First-principles data

| crystal | symmetry | system | method | remark | result |
|---|---|---|---|---|---|
| amorphous In-Ga-O with In:Ga = 3:1 | - | In atom (bonded to 5 O at 2.02 to 2.28 Å), defect-free, quenched sample 8 | r2SCAN with semicore states | such values missed their lab check, which had only other elements; a learned potential made the glass | ¹¹⁵In NQCC (C_Q) -257 MHz |
| bond cleavage in adsorbed AlH₂(N(CH₃)₂) yielding the adsorbates AlH₂ and N(CH₃)₂ on aluminum-terminated Ni₂Al₃(101̄1) | - | - | optB88-vdW//rev-vdW-DF2 | this method puts whole depositions too far uphill | reaction energy with each species adsorbed separately 0.14 eV |
| amorphous mixed oxide of indium, gallium and zinc in the atomic proportions 10:1:1 | - | O atom (bonded to 3 In and 1 Zn; 3.96 Å from the defect) at interstitial H (charge -1; as H on metal; nearest metals In at 1.8 Å, Zn at 2.7 Å, In at 2.9 Å, In at 3.3 Å and Ga at 3.3 Å) | r²SCAN | not checked against measurements; a learned potential made the glass; the structure isn't a minimum in HSE06; usually not the lowest form at this charge; without the cell's charged background, about 0.2 eV higher per unit of positive charge; with the core hole its sign may differ | initial-state chemical shift of the O 1s binding energy from its mean in the defect-free film 0.56 eV; initial-state ΔBE(O 1s) vs. the same atom without the defect -0.23 eV |
| wurtzite AlN | P63mc | Li on Al's site, charge +1, spin 3/2, about C3v symmetry, nucleus: Li with 4 N at 2.01 to 2.10 Å, part of the defect, 2.09 Å from the atom with the most spin | PBEsol on HSE06 geometries | - | contact hyperfine coupling to the lithium-7 nucleus -5.56 MHz; ⁷Li dipolar hyperfine coupling T (A∥ = a_iso + 2T) -0.61 MHz; CQ(⁷Li) 0.06 MHz; Voronoi atomic spin population ρ 0.104 electrons |
| MoBr₄* → MoBr₃* + Br* on Mo(110) precovered with 3.6 C₂H₅/nm² | - | 1.12 nm² cell | harmonic transition-state theory on RPBE//rev-vdW-DF2 | the saddle has no imaginary mode on a rigid slab; an earlier saddle may be higher; may be too fast, as any rise to the separated fragments isn't counted; further bonds break past the saddle | log10 γ (reaction probability per gas-phase collision with the surface, no blocking by the layer, 300 °C) 0.0 |
| GaAlAs₂ in the P-4m2 structure with 3.12% substitution of As by C (6.8×10²⁰ cm⁻³) | - | ordered alloy, periodic array of neutral dopants, at the undoped r2SCAN lattice, no spin-orbit coupling | r²SCAN | not checked against measurements | depth of the Fermi level below the VBM 0.176 eV; conduction band minimum relative to the Fermi level 1.593 eV |
| one Hf atom on suspended single-layer 1H-WSe₂ with a pair of neighbouring V_Se in the upper face | - | at the transition state for passing through | r2SCAN+rVV10 | - | atom height above the monolayer mid-plane -2.48 Å; net Bader charge of Hf 1.41 e; Hirshfeld magnetic moment of Hf 0.00 μB; M_tot 0.0 μB; d_min(Hf–Se) 2.40 Å; d_min(Hf–W) 2.69 Å |
| InN | - | hafnium atom occupying an indium lattice site (Hf_In), charge +1, no free-carrier scattering, 1e20 defects/cm³, averaged over directions | PBEsol (partly with r2SCAN force constants) + T-matrix and Boltzmann transport | the same calculation in r2SCAN missed its lab check on dopants that give free carriers; the defect's scattering is probably a little low; the host's gap nearly or wholly closes in this functional | κ_lat at 300 K with the defect modeled as a pure force-constant perturbation 85.7 W/m·K |
| Os | P6₃/mmc, No. 194 | vacancy-mediated bismuth diffusion, on Os's site, paired with a vacancy of Os | r²SCAN | this method missed its lab check on differences between solutes | diffusion activation energy at the equilibrium vacancy concentration 5.53 eV; Ea for diffusion at constant cv 2.25 eV |
| diffusion of the pair of substitutional W and a vacancy on Al sites along the Σ5 (310)[001] symmetric tilt grain boundary in L12 Al3Sc | - | - | RPBE | not checked against measurements | migration barrier along [001] 2.75 eV; migration barrier along [13̄0] 3.92 eV; lowest activation energy for migration along the boundary minus that in the bulk 0.57 eV; migration barrier in the easiest direction minus the bulk's, plus the segregation energy -1.66 eV |
| MoO₂Cl₂ adsorbate on a tetragonal MoSi₂(112) slab with Si termination and a pre-existing I adlayer of 5.6 atoms nm⁻² | - | 1.24 nm² cell | rev-vdW-DF2 | the surface itself rearranges; the layer rearranges into a higher form than its reference, and a lower one may exist; the search may have missed a lower arrangement of the layer | max. Mo-O bond length (adsorbate) 2.21 Å |
| reactant complex of the gas-phase protolysis Ir(cod)Cp + HCl → Ir(cod)Cl + CpH | - | singlet; cod: 1,5-cyclooctadiene | r2SCAN-D4//ωB97X-D3(BJ) | not checked against measurements | H − H(separated reactants) at 298 K -33.1 kJ/mol |